Simulation summary

With VASP (PBEsol with hybrid band edges), we obtain for 4H-SiC, doped with 10^20.7 cm⁻³ Al, grown at 2200 °C with anion share 1 and 10^−1 bar of hydrogen, annealed at 1200 °C (remark: hydrogen from H2 or its compound with the anion, whichever gives it the lower chemical potential) a base-10 logarithm of the hole concentration per cm³ of 18.47, a log₁₀(compensating charge density/cm⁻³) of 19.11, a decimal logarithm of the solubility in atoms per cubic centimetre of 20.36 and a μ − μ_sat of 0.278 eV.